Ti3Nb2Ni9In5 in C2 by r²SCAN -> density 8.50 g/cm³, cohesive energy 4.53 eV/atom, states at Fermi level 0.88 per eV per atom